rev-vdW-DF2 gives tmeda adsorbed on Ni-terminated δ-Ni2Si(100) (axes b < a < c) (tmeda: tetramethylethylenediamine) a zero-point energy change on adsorption of 0.11 eV, a net Bader charge on the adsorbate of 0.13 e, a work function change on adsorption (one adsorbate per 1.05 nm²) of -1.67 eV and a highest harmonic wavenumber of the adsorbate of 3050 cm-1.

rev-vdW-DF2 predicts that Al(CH₃CH(CH₂)CH₃)2Cp adsorbed on the Al/Co-terminated CoAl(110) surface has a zero-point energy change on adsorption of -0.09 eV, a net Bader charge on the adsorbate of -0.82 e, a work function change on adsorption (one adsorbate per 1.6 nm²) of -0.63 eV and a highest harmonic wavenumber of the adsorbate of 3060 cm-1.

rev-vdW-DF2 gives MoH2Cp2 adsorbed on Si-terminated Mo3Si(110) a zero-point energy change on adsorption of -0.09 eV, a net Bader charge on the adsorbate of -0.22 e, a work function change on adsorption (one adsorbate per 2.03 nm²) of -0.79 eV and a highest harmonic wavenumber of the adsorbate of 3170 cm-1.

rev-vdW-DF2 gives N2H4 adsorbed on the Ni(111) surface a zero-point energy change on adsorption of 0.07 eV, a net Bader charge on the adsorbate of 0.16 e, a work function change on adsorption (one adsorbate per 0.85 nm²) of -1.70 eV and a highest harmonic wavenumber of the adsorbate of 3359 cm-1.